Zr₂PtPdGa₂ (space group #187), neutral Ga vacancy (VGa) (next to 3 Pt), 36-atom cell, from the pure elements by r²SCAN+SOC (remark: doubtful: it includes the strain energy of another functional's geometry) -> ΔEf 2.43 eV